Calculated properties

Formula & Space group & System & Method & Unit-cell edge length a [Å] & c lattice constant [Å] & Shortest Pd–Pd distance [Å] \\
\hline
Ta₄PdIr₁₁ & No. 123 & middle one of the dopant pairs & DFT-r2SCAN & 7.824 & 7.756 & 3.878 \\